Computed values

Crystal & System & Functional & Remark & Cl-Al separation at the saddle point (bond formed in the reaction) [angstrom] & Al-F separation at the saddle point (bond formed in the reaction) [angstrom] & Interatomic Al-Cl distance in the activated complex (bond cleaved by the reaction) [angstrom] & Lower limit of the imaginary vibrational frequency at the transition state [1/cm] \\
\hline
α-AlF3(01-12) at its fivefold site & ligand transfer F* + AlCl(CH3)2 → Cl* + AlF(CH3)2, which hands Cl to a top Al atom (originally bonded to 5 F; already with 1 Cl in place of as many F), 1.92 nm² cell & r2SCAN+rVV10 & other bonds change too; the saddle covers only part of the step; the saddle may be that of another motion & 2.75 & 3.72 & 2.19 & 50 \\